## CaY₂Zn₂ (P4/mbm, No. 127), (101) face, 11.8 Å slab
r2SCAN+rVV10 results
work function: 3.1 eV

## CoPtSe4 (P2/m), sheet, 3 layers
r2SCAN+rVV10 results
work function: 5.8 eV